rhombohedral LiTaWO6 (R3) by HSE06 → calculated smallest direct gap 4.50 eV
rhombohedral KLaTe2 (R-3m) by HSE06 → calculated smallest direct gap 2.81 eV